Calculated properties

formula	case	theory	remark	result
the aqueous equilibrium [Zr(C2H3O2)(OH)3(H2O)2] + C2H4O2 ⇌ [Zr(C2H3O2)2(OH)2(H2O)] + 2 H2O	ligand, in any protonation state: acetate	ωB97M-V/SMD//B3LYP-D4 with 12 explicit outer waters plus a DLPNO-CCSD(T) correction found without them	not checked against measurements, and ωB97M-V/SMD's mean absolute error on binding constants is 1.8 log units	base-10 logarithm of the equilibrium constant at 25 °C 3.7
exchange equilibrium [GeF3(OH)3]^2- + HF <=> [GeF4(OH)2]^2- + H2O in aqueous medium	-	ωB97M-V/C-PCM//B3LYP-D4 with no outer waters	not checked against measurements, and ωB97M-V/SMD's mean absolute error on binding constants is 8.1 log units	base-10 logarithm of the equilibrium constant at 25 °C 10.5
aqueous equilibrium [AsO2(OH)2]⁻ + H3PO4 ⇌ [As(HPO4)(OH)4]⁻	ligand, in any protonation state: phosphate	ωB97M-V/SMD//B3LYP-D4 with 12 explicit outer waters	not checked against measurements, and ωB97M-V/SMD's mean absolute error on binding constants is 1.8 log units	base-10 logarithm of the equilibrium constant at 25 °C -4.9; standard-state reaction Gibbs free energy (25 °C) 28.1 kJ/mol
complexation of aqueous [Ge(OH)4] by C2H6O2 to form [Ge(C2H5O2)(OH)3] with loss of H2O	ligand, in any protonation state: ethylene glycol	ωB97M-V/C-PCM//B3LYP-D4 with no outer waters	not checked against measurements, and ωB97M-V/SMD's mean absolute error on binding constants is 8.1 log units	base-10 logarithm of the equilibrium constant at 25 °C -0.6
aqueous equilibrium [MoO3(C2H3O2)]⁻ + C2H4O2 ⇌ [MoO3(C2H3O2)(C2H4O2)]⁻	ligand, in any protonation state: acetate	r²SCAN-D4/SMD//B3LYP-D4 with no outer waters	not checked against measurements, and ωB97M-V/SMD's mean absolute error on binding constants is 8.1 log units	base-10 logarithm of the equilibrium constant at 25 °C 0.7
complexation of aqueous [Si(OH)4] by H4SiO4 to form [Si(H3SiO4)(OH)3] with loss of H2O	ligand, in any protonation state: silicate	PBE0-D3(BJ)/SMD//B3LYP-D4 with no outer waters	not checked against measurements, and ωB97M-V/SMD's mean absolute error on binding constants is 8.1 log units	base-10 logarithm of the equilibrium constant at 25 °C 0.6
the aqueous equilibrium [Si(C2HO4)(OH)3(H2O)] + C2H2O4 ⇌ [Si(C2O4)2(H2O)2] + 2 H2O	ligand, in any protonation state: oxalate	ωB97M-V/SMD//B3LYP-D4 with no outer waters	not checked against measurements, and ωB97M-V/SMD's mean absolute error on binding constants is 8.1 log units	base-10 logarithm of the equilibrium constant at 25 °C 0.9; standard-state reaction Gibbs free energy (25 °C) -5.3 kJ/mol
solution-phase exchange [Sb(OH)6]⁻ + H2O2 ⇄ [Sb(HO2)(OH)5]⁻ + H2O (solvent: water)	ligand, in any protonation state: peroxide	PBE0-D3(BJ)/SMD//B3LYP-D4 with 12 explicit outer waters	not checked against measurements, and ωB97M-V/SMD's mean absolute error on binding constants is 1.8 log units	base-10 logarithm of the equilibrium constant at 25 °C 2.4
the aqueous equilibrium [TiO(OH)4]²⁻ + C2H4O2 ⇌ [TiO(C2H3O2)(OH)3(H2O)]²⁻	ligand, in any protonation state: acetate	LC-ωPBE-D3(BJ)/SMD//B3LYP-D4 with no outer waters	not checked against measurements, and ωB97M-V/SMD's mean absolute error on binding constants is 8.1 log units	base-10 logarithm of the equilibrium constant at 25 °C 4.7
ligand substitution in aqueous medium ([WO(O2)(OH)2(H2O)2] + H2O2 ⇄ [WO(O2)2(H2O)2] + 2 H2O)	ligand, in any protonation state: peroxide	ωB97M-V/SMD//B3LYP-D4 with 12 explicit outer waters plus a DLPNO-CCSD(T) correction found without them	not checked against measurements, and ωB97M-V/SMD's mean absolute error on binding constants is 1.8 log units	base-10 logarithm of the equilibrium constant at 25 °C 5.3
the aqueous equilibrium [Zr(OH)4(H2O)2] + H2NSO3⁻ + H⁺ ⇌ [Zr(H2NSO3)(OH)3(H2O)3]	ligand, in any protonation state: sulfamate	ωB97M-V/SMD//B3LYP-D4 with 12 explicit outer waters	not checked against measurements, and ωB97M-V/SMD's mean absolute error on binding constants is 1.8 log units	base-10 logarithm of the equilibrium constant at 25 °C 6.4; standard-state reaction Gibbs free energy (25 °C) -36.5 kJ/mol
reaction of [VO2(OH)2]⁻ with Cl⁻ and H⁺ in water to give [VO2Cl(OH)]⁻ and H2O	-	ωB97M-V/SMD//B3LYP-D4 with 12 explicit outer waters	not checked against measurements, and ωB97M-V/SMD's mean absolute error on binding constants is 1.8 log units	base-10 logarithm of the equilibrium constant at 25 °C 0.5; standard-state reaction Gibbs free energy (25 °C) -3.0 kJ/mol
formation of [HfCl4(OH)2]²⁻ from [HfCl3(OH)3]²⁻, Cl⁻ and H⁺ in aqueous solution with release of H2O	-	PBE0-D3(BJ)/SMD//B3LYP-D4 with 12 explicit outer waters	not checked against measurements, and ωB97M-V/SMD's mean absolute error on binding constants is 1.8 log units	base-10 logarithm of the equilibrium constant at 25 °C 0.6
reaction of [SbCl2(OH)(H2O)] with H⁺ and Cl⁻ in water to give [SbCl3(H2O)] and H2O	-	LC-ωPBE-D3(BJ)/SMD//B3LYP-D4 with no outer waters and a literature proton hydration energy	not checked against measurements, and ωB97M-V/SMD's mean absolute error on binding constants is 8.1 log units	base-10 logarithm of the equilibrium constant at 25 °C 7.4
the aqueous equilibrium [VO2(H2O)4]⁺ + HF ⇌ [VOF(OH)(H2O)3]⁺ + H2O	-	ωB97M-V/C-PCM//B3LYP-D4 with no outer waters	not checked against measurements, and ωB97M-V/SMD's mean absolute error on binding constants is 8.1 log units	base-10 logarithm of the equilibrium constant at 25 °C 4.5
exchange equilibrium [MoO4]^2- + C2H6O2 <=> [MoO3(C2H4O2)]^2- + H2O in aqueous medium	ligand, in any protonation state: ethylene glycol	DLPNO-CCSD(T)/CBS//B3LYP-D4 plus ωB97M-V/SMD solvation with no outer waters	not checked against measurements, and ωB97M-V/SMD's mean absolute error on binding constants is 8.1 log units	base-10 logarithm of the equilibrium constant at 25 °C -5.5
exchange equilibrium [MoO3(C2H4NO2)(OH)]^2- + C2H5NO2 <=> [MoO3(C2H4NO2)2]^2- + H2O in aqueous medium	ligand, in any protonation state: glycinate	r²SCAN-D4/SMD//B3LYP-D4 with no outer waters	not checked against measurements, and ωB97M-V/SMD's mean absolute error on binding constants is 8.1 log units	base-10 logarithm of the equilibrium constant at 25 °C 3.0
the aqueous equilibrium [Sn(OH)4(H2O)2] + H4SiO4 ⇌ [Sn(H3SiO4)(OH)3(H2O)2] + H2O	ligand, in any protonation state: silicate	DLPNO-CCSD(T)/CBS//B3LYP-D4 plus ωB97M-V/SMD solvation with no outer waters	not checked against measurements, and ωB97M-V/SMD's mean absolute error on binding constants is 8.1 log units	base-10 logarithm of the equilibrium constant at 25 °C 1.8
solution-phase exchange [VO2(OH)2]⁻ + H2O2 ⇄ [VO(O2)(OH)2]⁻ + H2O (solvent: water)	ligand, in any protonation state: peroxide	PBE0-D3(BJ)/SMD//B3LYP-D4 with no outer waters	not checked against measurements, and ωB97M-V/SMD's mean absolute error on binding constants is 8.1 log units	base-10 logarithm of the equilibrium constant at 25 °C 4.7
aqueous equilibrium [ReO3(OH)(H2O)] + Cl⁻ + H⁺ ⇌ [ReO3Cl(H2O)2]	-	r²SCAN-D4/SMD//B3LYP-D4 with 12 explicit outer waters	not checked against measurements, and ωB97M-V/SMD's mean absolute error on binding constants is 1.8 log units; a species may have a lower form	base-10 logarithm of the equilibrium constant at 25 °C -5.2
solution-phase exchange [MoO3(OH)]⁻ + C2H5NO2 ⇄ [MoO3(C2H4NO2)]⁻ + H2O (solvent: water)	ligand, in any protonation state: acetohydroxamate	r²SCAN-D4/SMD//B3LYP-D4 with no outer waters	not checked against measurements, and ωB97M-V/SMD's mean absolute error on binding constants is 8.1 log units	base-10 logarithm of the equilibrium constant at 25 °C 3.1
formation of [PtCl4(OH)2]²⁻ from [PtCl3(OH)3]²⁻, Cl⁻ and H⁺ in aqueous solution with release of H2O	-	r²SCAN-D4/SMD//B3LYP-D4 with 12 explicit outer waters	not checked against measurements, and ωB97M-V/SMD's mean absolute error on binding constants is 1.8 log units	base-10 logarithm of the equilibrium constant at 25 °C 3.7
the aqueous equilibrium [TeO(OH)5]⁻ + HF ⇌ [TeOF(OH)4]⁻ + H2O	-	ωB97M-V/SMD//B3LYP-D4 with 12 explicit outer waters plus a DLPNO-CCSD(T) correction found without them	not checked against measurements, and ωB97M-V/SMD's mean absolute error on binding constants is 1.8 log units	base-10 logarithm of the equilibrium constant at 25 °C 1.3
aqueous equilibrium [SiF3(OH)2]⁻ + HF ⇌ [SiF4(OH)(H2O)]⁻	-	PBE0-D3(BJ)/SMD//B3LYP-D4 with 12 explicit outer waters	not checked against measurements, and ωB97M-V/SMD's mean absolute error on binding constants is 1.8 log units	base-10 logarithm of the equilibrium constant at 25 °C 2.0
solution-phase exchange [VO2(OH)2]⁻ + C2H2O4 ⇄ [VO2(C2O4)(H2O)]⁻ + H2O (solvent: water)	ligand, in any protonation state: oxalate	LC-ωPBE-D3(BJ)/SMD//B3LYP-D4 with no outer waters	not checked against measurements, and ωB97M-V/SMD's mean absolute error on binding constants is 8.1 log units	base-10 logarithm of the equilibrium constant at 25 °C 8.0
complexation of aqueous [MoO2(H2PO4)(OH)(H2O)2] by H3PO4 to form [MoO2(H2PO4)2(H2O)2] with loss of H2O	ligand, in any protonation state: phosphate	ωB97M-V/SMD//B3LYP-D4 with 12 explicit outer waters	not checked against measurements, and ωB97M-V/SMD's mean absolute error on binding constants is 1.8 log units	base-10 logarithm of the equilibrium constant at 25 °C -0.7; standard-state reaction Gibbs free energy (25 °C) 4.0 kJ/mol
aqueous equilibrium [AsO2(OH)2]⁻ + C3H4O4 ⇌ [As(C3H2O4)(OH)4]⁻	ligand, in any protonation state: malonate	PBE0-D3(BJ)/SMD//B3LYP-D4 with 12 explicit outer waters	not checked against measurements, and ωB97M-V/SMD's mean absolute error on binding constants is 1.8 log units	base-10 logarithm of the equilibrium constant at 25 °C -6.9
solution-phase exchange [TaO(OH)4(H2O)]⁻ + H4SiO4 ⇄ [TaO(H3SiO4)(OH)3(H2O)]⁻ + H2O (solvent: water)	ligand, in any protonation state: silicate	ωB97M-V/SMD//B3LYP-D4 with 12 explicit outer waters plus a DLPNO-CCSD(T) correction found without them	not checked against measurements, and ωB97M-V/SMD's mean absolute error on binding constants is 1.8 log units	base-10 logarithm of the equilibrium constant at 25 °C 4.2
solution-phase exchange [GeF4(OH)(H2O)]⁻ + HF ⇄ [GeF5(H2O)]⁻ + H2O (solvent: water)	-	PBE0-D3(BJ)/SMD//B3LYP-D4 with no outer waters	not checked against measurements, and ωB97M-V/SMD's mean absolute error on binding constants is 8.1 log units	base-10 logarithm of the equilibrium constant at 25 °C 6.7
ligand substitution in aqueous medium ([TaO(OH)3(H2O)2] + C3H6O3 ⇄ [Ta(C3H4O3)(OH)3(H2O)] + 2 H2O)	ligand, in any protonation state: L-lactate	PBE0-D3(BJ)/SMD//B3LYP-D4 with 12 explicit outer waters	not checked against measurements, and ωB97M-V/SMD's mean absolute error on binding constants is 1.8 log units	base-10 logarithm of the equilibrium constant at 25 °C 9.6
exchange equilibrium [TiO(OH)4]^2- + HF <=> [TiOF(OH)3]^2- + H2O in aqueous medium	-	DLPNO-CCSD(T)/CBS//B3LYP-D4 plus ωB97M-V/SMD solvation with no outer waters	not checked against measurements, and ωB97M-V/SMD's mean absolute error on binding constants is 8.1 log units	base-10 logarithm of the equilibrium constant at 25 °C 12.7
the aqueous equilibrium [Zr(OH)4(H2O)2] + Br⁻ + H⁺ ⇌ [ZrBr(OH)3(H2O)2] + H2O	-	ωB97M-V/SMD//B3LYP-D4 with 12 explicit outer waters plus a DLPNO-CCSD(T) correction found without them	not checked against measurements, and ωB97M-V/SMD's mean absolute error on binding constants is 1.8 log units	base-10 logarithm of the equilibrium constant at 25 °C 2.3